Simulation summary

diamond-cubic germanium [Fd-3m], Co_i defect
functional: DD-RSH-CAM
remark: a lower state may be missing; a further charge may be stable; this method missed its lab check
most positive stable charge: 1 e
lowest stable charge state: 0.00 e

1T-HfS2 [P-3m1], interstitial Cu
functional: r2SCAN+rVV10 with HSE06 band edges
remark: a lower state may be missing
most positive stable charge: 1 e
lowest stable charge state: 0.00 e

rutile tin(IV) oxide, W_Sn defect
functional: DD-RSH-CAM
remark: a further charge may be stable
most positive stable charge: 2 e
lowest stable charge state: 0.00 e

hexagonal boron nitride, Ru_B defect
functional: DD-RSH-CAM
remark: a charge may not be stable
most positive stable charge: 2 e

B-tantalum(V) oxide, Ca_Ta defect
functional: r2SCAN with HSE06 band edges
remark: a further charge may be stable
most positive stable charge: 0.00 e
lowest stable charge state: -3 e

Pb2ZrTiO6 [R3m], Hf on Ti's site
functional: r2SCAN with HSE06 band edges
most positive stable charge: 1 e
lowest stable charge state: 0.00 e

Mo-site Bi in free-standing 2H-MoS2 single layer
functional: dielectric-dependent range-separated hybrid r2SCAN
remark: a charge is only barely stable
stable charge state, max.: 1 e
most negative stable charge state: -2 e

c-indium sesquioxide, Mo_In defect, Wyckoff position 24d, coordinated by 6 O at an average distance of 2.19 Å
functional: r2SCAN with HSE06 band edges
remark: a lower state may be missing; a further charge may be stable
most positive stable charge: 3 e
lowest stable charge state: 0.00 e

α-trisilicon tetranitride, Ga_Si defect, Wyckoff position 6c, coordinated by 4 N at an average distance of 1.73 Å
functional: r2SCAN with HSE06 band edges
remark: a further charge may be stable; this method missed its lab check
most positive stable charge: 0.00 e
lowest stable charge state: -1 e

rhombohedral germanium(II) telluride, Mg_i defect
functional: r2SCAN+rVV10 with HSE06 band edges
remark: a further charge may be stable; a lower state may be missing; this method missed its lab check
most positive stable charge: 2 e
lowest stable charge state: 0.00 e

zinc-blende gallium monoarsenide [F-43m], Pt_Ga defect
functional: DFT-HSE06
most positive stable charge: 1 e

GaAl7N8 [Cm], Ti_Al defect, ordered-alloy cell, site 4b, N coordination number 4, mean interatomic distance to these N atoms 1.89 Å
functional: r2SCAN with HSE06 band edges
remark: this method missed its lab check
most positive stable charge: 1 e
lowest stable charge state: -1 e

Zn4SeS3 [P-43m], As on Se's site, an ordered alloy
functional: DFT-HSE06
remark: not checked against measurements
most positive stable charge: 1 e
lowest stable charge state: -1 e

monoclinic hafnium dioxide [P21/c], Cr_Hf defect
functional: r2SCAN with HSE06 band edges
remark: a further charge may be stable; this method missed its lab check
most positive stable charge: 2 e
lowest stable charge state: -2 e

tetragonal perovskite lead titanium oxide, P_O defect, site 1b, first coordination shell 1 × Ti, average site–Ti distance 1.76 Å
functional: r2SCAN with HSE06 band edges
remark: a lower state may be missing; this method missed its lab check
most positive stable charge: 7 e

ZnInGaO4 (IGZO) [R3m], N_i defect
functional: r2SCAN with HSE06 band edges
remark: a lower state may be missing; a further charge may be stable
most positive stable charge: 3 e
lowest stable charge state: 0.00 e